| Compound | System | Method | Remark | Result |
|---|---|---|---|---|
| polar orthorhombic (Pca21) ZrO2 with Si on 3.12% of the cation sites and Sn on 3.12% of the cation sites | stress-free, one quasi-random Zr30SiSnO64 cell, uniform polarization reversal with oxygen crossing the cation planes, through Pbcm | HSE06 on r2SCAN+rVV10 geometries | - | calculated band gap (at the transition state) 5.2 eV |
| zinc blende AlN co-doped with 8.33% In and 8.33% La on the cation sites | 0 GPa, Al40In4La4N48 quasirandom supercell, single configuration | HSE06 on r2SCAN+rVV10 geometries | this method missed its lab check | calculated band gap (counting any defect levels) 3.5 eV |
| layered hexagonal phase of GaN containing lithium at 12.5% and phosphorus at 12.5% of the cation sites, constrained to stay flat | 0 GPa, Ga36Li6P6N48 quasirandom supercell, single configuration | HSE06 on r2SCAN+rVV10 geometries | this method missed its lab check | calculated band gap (counting any defect levels) 1.7 eV |
| a 6-layer stack of WSe2 in AbA CaC BcB CaC AbA BcB stacking | sites lettered from the bottom, anions in capitals | HSE06 on r2SCAN+rVV10 geometries | not checked against measurements | calculated band gap 1.6 eV |